compound, space group, theory, plutonium site moment [Bohr magnetons], titanium site moment [Bohr magnetons]
RbPuTiBr6 (rubidium plutonium titanium bromide), Cc, r²SCAN+U+rVV10, 4.85, 1.60